Computed values

With r2SCAN+rVV10, we obtain for SbP6 (C2/m, #12) a shear modulus μ of 19 GPa and an E of 48 GPa.
Calculations on a (112)-oriented surface of LaInSe (P4/nmm, #129) with r2SCAN+rVV10 yield a surface energy γ of 0.69 J/m^2.
With hybrid DFT (HSE06), we obtain for Cu2SiSe3 (Cmc21) a calculated minimum vertical gap between the valence and conduction bands of 1.80 eV and a calculated fundamental gap including spin–orbit effects of 1.73 eV.
With DFT (r2SCAN), we obtain for KLaPd2 (Pmmn, #59) a net spin moment of 0.00 μB/atom.
Calculations on Ni2ThO4 (P4/nmm) with r2SCAN+U yield a net spin moment of 0.00 μB/atom.
Calculations on PbLa3Sb4Se4S8 (P1, #1) with r2SCAN+rVV10 yield a cell volume per atom of 24.9 Å³ per atom.
Calculations on a (01-18)-oriented surface of Nb2Ru3Ge2 (R3m, #160) with DFT (r2SCAN) (remark: may be polar) yield a surface energy γ of 2.24 J/m^2.
With DFT (r2SCAN), we obtain for MgB2C2 (Pnnm, #58) a shear modulus μ of 127 GPa and an E of 296 GPa.
With r2SCAN+rVV10, we obtain for the (100) surface of RhCuGa2 (Cmme) a surface energy γ of 1.71 J/m^2.
Calculations on La4C (Pm-3m, #221) (no spin) with DFT (r2SCAN) yield a volumetric mass density of 6.12 g cm⁻³, an E_coh per atom of 4.62 eV per atom and a density of states at the Fermi energy of 1.641 per eV per atom.
Calculations on NiGa2Se4 (P-3m1) with r2SCAN+rVV10 yield a calculated bandgap energy of 0.92 eV.
With DFT (r2SCAN), we obtain for HfTa2B2C2 (P-6m2, #187) a net spin moment of 0.00 μB/atom.
Calculations on the neutral Ni vacancy in GdNi3 (R-3m, #166) (Ni-rich) with DFT (r2SCAN) yield an E_form of 1.16 eV.
With DFT (r2SCAN), we obtain for a (111)-oriented surface of YHfAu6 (P4mm, #99) a surface energy γ of 1.10 J/m^2.
With r2SCAN+rVV10, we obtain for Mg17Cd5Be2Te23 (Amm2, #38) a cell volume per atom of 33.0 Å³ per atom.
Calculations on Cs20Li2Ag8BiTa9Te40 (F222, #22) with hybrid DFT (HSE06) yield a calculated fundamental gap including spin–orbit effects of 1.00 eV.